DFT results

Crystal; Space group; Case; Theory; Remark; Result
W4Se3Te5; P3m1, no. 156; antimony on the tellurium site (Sb_Te) (site 3 of 5), 1/15 substitution; DD-RSH-CAM; doubtful; "calculated widest gap near the Fermi level 0.822 eV; net spin moment of the cell 0.500 μB; largest spin moment on one atom 0.095 μB"
(101)-oriented Ba2Cu3BiO6 surface; P4/mmm, no. 123; 11.0 Å thick film; r²SCAN; -; surface energy 0.80 J/m²
(101)-oriented Sc5Si3 surface; I4/mcm, no. 140; 4.8 Å thick film; r²SCAN; -; density of states within about 0.2 eV of the Fermi level 1.132 states/eV per atom
Al5PSb3As; Cm, no. 8; -; WC; -; electron effective mass 0.37 electron masses
Mg2Pd9In; P4/mmm, no. 123; aluminum on the indium site (Al_In), 1/4 substitution; r²SCAN; -; substitution energy -0.48 eV
(010)-oriented BaCuSn surface; C2/m, no. 12; 4.4 Å thick film; r²SCAN; -; work function 2.40 eV
V4FeGe3; I4/mcm; (101) surface, 8.5 Å film; BEEF-vdW; doubtful: it includes the strain energy of another functional's geometry; surface energy 1.71 J/m²
Zr2GaSb3; P-4m2; neutral Ga-on-Zr antisite, 24-atom cell, from the pure elements; r²SCAN; -; formation energy 3.73 eV